DFT results

| Formula | Symmetry | System | Method | Remark | Result | experiment |
|---|---|---|---|---|---|---|
| SrAgVTe3 | P21/m | - | HSE06 | - | density of states within about 0.4 eV of the Fermi level 0.072 states/eV per atom; spin polarisation near the Fermi level 86.98 %; largest spin moment on one atom 2.217 μB | - |
| Ga7PAs6 | Cm, #8 | neutral Ga vacancy (site 4 of 7), 42-atom supercell, referenced to the pure elements | PET-OMat-S (machine-learned potential) | - | formation energy 2.86 eV | - |
| YTa15Se8 | I4mm, #107 | - | r2SCAN | - | density of states within about 0.4 eV of the Fermi level 0.505 states/eV per atom | - |
| V5W4Cr | P4/mmm, #123 | (110) facet, 6.4 Å thick layer | HSE06 | doubtful: it includes the strain energy of another functional's geometry | surface energy 3.37 J/m2 | - |
| WPdNi2Ge2 | P4mm, #99 | neutral B in an interstitial position, 24 atoms/cell | OFR2 | - | density of states within about 0.4 eV of the Fermi level 0.642 states/eV per atom | - |
| CsK2Sb | Fm-3m, #225 | (110) facet, 12.1 Å thick layer | HSE06 | - | mean distance to the nearest neighbour 3.643 Å; distance between the film's outermost nuclei 9.674 Å; shortest distance between two atoms 3.559 Å | - |
| TaWMo4Al2 | R-3m, #166 | (11-20) facet, 8.9 Å thick layer | r2SCAN | - | density of states within about 0.2 eV of the Fermi level 0.961 states/eV per atom | - |
| Gd2S3-type Y2O3 | - | (001) facet, 6.4 Å thick layer | r2SCAN+rVV10 | - | electron affinity 3.55 eV | Y2O3 (Ia-3): electron affinity 1.84 eV |